First-principles data

| Compound | Space group | Method | Result |
|---|---|---|---|
| monoclinic Ti<sub>5</sub>VPb<sub>2</sub>O | Cm | SevenNet-0 (machine-learned potential) | Debye temperature from elastic wave velocities 260.6 K |
| orthorhombic MnCoO<sub>4</sub> | Imma | HSE06 hybrid DFT | highest spin magnetic moment among all atomic sites 2.797 μ_B |